## rock-salt TiC, arsenic atom occupying a titanium lattice site (AsTi), 1 in 16
r2SCAN-L results
substitution energy: 7.13 eV

## Ga4GeSb2Se (space group I-42m), tin atom occupying an antimony lattice site (SnSb), 1 in 10
SCAN+rVV10 results
remark: doubtful: it includes the strain energy of another functional's geometry
substitution energy: 0.74 eV